DFT results

crystal; space group; system; theory; remark; result
elementary step MoO₂Br₂* + H* → MoO₂Br* + HBr* on Mo(110); -; -; optB88-vdW//rev-vdW-DF2; this method puts whole depositions too far uphill; reaction energy for separately adsorbed reactants and products 2.32 eV
bixbyite In₂O₃; -; F interstitial, lowest-energy configuration for each charge state; HSE06 hybrid DFT; not checked against measurements; "(0/-) defect level above the top of the valence band 0.99 eV; shift per unit pressure of the (0/-1) defect level measured from the valence band edge, ET − EV -9 meV/GPa; pressure coefficient of the depth of the (0/-1) charge transition level below the conduction band edge 46 meV/GPa"
gas-phase ion-pair formation e⁻ + SiEtCl3 → SiEtCl2⁺ + Cl⁻ + e⁻; -; -; B2GP-PLYP-D3(BJ)//ωB97X-D3(BJ); not checked against measurements; 0 K thermochemical threshold energy 8.34 eV
reaction CH₃NCHC(CH₂)O(a) → CH₃NCC(CH₂)O(a) + H(a) on δ-Ni₂Si(100), Ni termination, b < a < c axis convention; -; -; rev-vdW-DF2; this method missed its lab check; activation barrier relative to the adsorbed reactant 0.94 eV
the aqueous conversion of [Hf(HPO4)(H2PO4)(OH)(H2O)3] (pentagonal bipyramidal, singlet, ligand bound by 3 phosphoryl O, protonated at phosphoryl O ×3) to [Hf(HPO4)(H2PO4)(OH)(H2O)4] (dodecahedral, singlet, ligand bound by 3 phosphoryl O, protonated at phosphoryl O ×3); -; "balanced by liquid water; ligand, in any protonation state: phosphate"; ωB97M-V/SMD//B3LYP-D4 with 12 explicit outer waters and a learned potential's vibrations; "not checked against measurements; unsure by about 10 kJ/mol"; change in standard Gibbs free energy at 25 °C 20.0 kJ/mol
aqueous conversion of [ZrF3(OH)(H2O)4] (dodecahedral, singlet) to [ZrF3(OH)(H2O)3] (capped octahedral, singlet); -; water gained or lost referenced to the liquid; LC-ωPBE-D3(BJ)/SMD//B3LYP-D4 with no outer waters; not checked against measurements; change in standard Gibbs free energy at 25 °C -4.1 kJ/mol
wurtzite AlN; P63mc; Si on Al's site next to a vacancy of Al, in its lowest form at each charge; r2SCAN meta-GGA; not checked against measurements; "relaxation volume in charge state -1 with the Fermi level at the valence band maximum 0.6 Å³; relaxation volume ΔV_rel of the -1 charge state, Fermi energy at the conduction band edge -6.2 Å³; gradient of formation energy against tensile biaxial strain, (001) plane, charge -1, p-type limit (EF at VBM) -132 meV/%; minimum ∂E_form/∂ε over orientations, uniaxial tension along [100] with lateral relaxation, charge state -1, Fermi level at Ev -70 meV/%; maximum strain derivative of the defect formation energy over orientations, uniaxial tension along [100], charge state -1, Fermi level at the VBM -18 meV/%"
pair of neutral Br and Y atoms in vacuum; -; head-on impact, CM-frame energies, lowest electronic state obtained; scalar-relativistic r2SCAN; not checked against measurements; "r_min(E = 1 eV) 1.901 Å; r_min(E = 3 eV) 1.835 Å; r_min(E = 10 eV) 1.679 Å; r_min(E = 30 eV) 1.457 Å; r_min(E = 100 eV) 1.150 Å; r_min(E = 300 eV) 0.876 Å"
unsupported 6-cation-layer HfO₂ (1̄11) slab cleaved from the monoclinic P21/c phase; -; 2 Hf of the outermost cation layer replaced by Sm, with 1 O vacancy, per 44 Å² cell, no adsorbates; one-shot HSE06 on r2SCAN+rVV10 orbitals and geometries; not checked against measurements; solution energy (taking up bixbyite Sm2O3 and giving off monoclinic HfO2) -0.472 eV per Sm
an As dangling bond (backed by one As, one Ga and one In) near the interface of Al2O3 on As-terminated In0.5Ga0.5As(001); -; 1.4 Å into the In0.5Ga0.5As from interface 2, the lower As-terminated (001) face of In0.5Ga0.5As against Al2O3, total charge 0, reaction: among the atoms of As• + H2O, a step that breaks O-H and forms As-H; r2SCAN+rVV10; "one path at one site in one model; not checked against measurements"; EFS relative to neutral DB + H₂O(g) -1.25 eV
an O vacancy in a stack of amorphous HfO2 between Pt(111) electrodes; -; 5.2 Å from the electrode's outer plane at interface 2, in the amorphous HfO2, at a site bonded to 4 Hf, 9.9×10¹³ per cm²; LAK; "one site in one model; the charge is unsure; run without spin"; formal charge state of the defect at the electrode's EF 2 e
amorphous InGaZnO_x (In/Ga/Zn molar ratio 5/1/3); -; "O atom (bonded to 3 In and 1 Zn; 3.06 Å from the defect) at interstitial H (charge +1; as a hydroxyl; nearest metals Zn at 2.4 Å, In at 2.7 Å, Ga at 2.8 Å, In at 2.8 Å and Zn at 3.0 Å)"; HSE06 on r2SCAN geometries; "such values missed their lab check; a learned potential made the glass"; NQCC C_Q for ¹⁷O -2.37 MHz